Computed values

We ran DFT-HSE06 on SnCdCu₂Te₂S₂ (Fmm2, no. 42) (remark: doubtful: it includes the strain energy of another functional's geometry) and found that its energy of mixing from Cu2CdSnTe4 and Cu2CdSnS4 in the I-42m structure is 46.20 meV/atom.